Simulation summary

MgHfZn in No. 107; HSE06 hybrid DFT; lowest zone-center optical phonon frequency (negative if imaginary): 139.6 cm^-1